1. monoclinic In2SnBr4 [C2/m]: DFT (PBEsol) average Br-site bond length (first coordination sphere) 3.167 Å
2. monoclinic C6BrI2N3O6 [C2]: rVV10 average Br-site bond length (first coordination sphere) 1.896 Å